TiSi2 (111) (Fddd)/TiGe2 (111) (Fddd) by r2SCAN+rVV10 → W_sep 3.30 J/m², shortest interatomic distance across the interface 2.55 Å, contact potential difference Φ(TiSi2) − Φ(TiGe2) 0.134 eV